Calculated properties

Formula & Symmetry & Method & Result \\
\hline
NaAgAs$_{2}$Te$_{4}$ & R-3m & DFT (r2SCAN) & high-frequency relative permittivity 25.58 \\
W$_{3}$NiB$_{3}$ & Cmcm & r2SCAN+rVV10 & spin polarization P of the electric current (P < 0 for minority spin) 0.0 %; Fermi velocity (RMS average) 5.01 10⁵ m/s; lowest plasma frequency ω$_{p}$ along any direction 3.88 eV; resistivity–mean free path product 14.8 10⁻¹⁶ Ω m²; minimum ρλ over the transport axes 13.3 10⁻¹⁶ Ω m²; worst-axis ρλ product 16.1 10⁻¹⁶ Ω m² \\
Cs$_{2}$Mo$_{3}$As$_{3}$ & P-6m2 & r2SCAN+rVV10 & largest principal plasma frequency 2.47 eV; plasma frequency anisotropy ω$_{p}$,max/ω$_{p}$,mid 4.1 \\
RbAu$_{5}$ & P6/mmm & DFT (r2SCAN) & total solar absorptance of a smooth, flat surface 42 %; plasmonic quality factor −ε$_{1}$/ε$_{2}$ at 633 nm 0.00; reflectivity at 633 nm 47 %; visible light transmittance of a film 10 nm thick 36 %; difference in reflectivity between polarization directions at a wavelength of 633 nm 46 points; median-to-maximum ratio of the plasma frequencies along the three principal axes 0.74 \\